Simulation summary

AsBrSr2 (No. 166), +1.2% (0001) biaxial strain / vdW-DF-cx / strain energy: 1.684 meV/atom / mean biaxial stress (tension positive): 0.734 GPa
Sn3Pb3Si2 (P3m1) / MACE-MPA-0 (machine-learned potential) / K0: 32 GPa
calcium indate (No. 63), same cell size and shape as CaSc2O4 / HSE06 / calculated minimum direct band gap: 3.829 eV; vs experiment: unstrained CaIn2O4 (Pnma): band gap = 3.2 eV (powder, approximate, RuO2-loaded photocatalyst)
BaCa3Ge4Zn4 (No. 12) / r2SCAN / shortest Ca–neighbor distance in the first coordination shell: 3.167 Å / longest Ca–X distance (X = first-shell neighbor): 3.412 Å
Cr3Rb3SSe5 (No. 8) / r2SCAN / directionally averaged hole effective mass (harmonic mean): 3.589 m_e / highest zone-center phonon frequency of the computed cell: 287.0 cm-1 / highest spin magnetic moment among all atomic sites: 3.071 Bohr magnetons / RbCrSe2–RbCrS2 mixing energy (R3m endmembers as reference): 3.085 meV/atom
Se2TaTe2W (No. 156), +0.5% (0001) biaxial strain / r2SCAN+rVV10 / strain component in the direction normal to (0001): -0.203 %
Co2FeNPd (No. 123) / PBEsol+DMFT / maximum long-time d-shell magnetic moment in the paramagnetic phase: 2.515 Bohr magnetons / instantaneous d-shell moment (maximum over sites): 2.761 Bohr magnetons
Co5Mo2Pt (No. 38) / PBEsol / electronic DOS in a window of about ±0.4 eV centered on the Fermi energy: 0.974 states/eV per atom / spin polarisation near the Fermi level: -1.84 % / Hill-averaged shear modulus GH: 136.6 GPa / E_Hill: 354.0 GPa / highest zone-center phonon frequency of the computed cell: 282.7 cm-1 / highest spin magnetic moment among all atomic sites: 0.434 Bohr magnetons